DFT results

r2SCAN+rVV10 gives the band of the bend of OH bonded to Si (mixed with the Si-O stretch of OH bonded to Si; motion of the slab's own bonds; 2 modes per cell) at the reacting site before the step O-H* + Mo(NtBu)2(NMe2)2 → O-Mo(NtBu)2(NMe2)* + HNMe2 on (101) surface of α-cristobalite SiO2 with 4.9 Q³ silanols/nm² (1.6 nm² surface cell) a share of the named motion in the band of 60 %.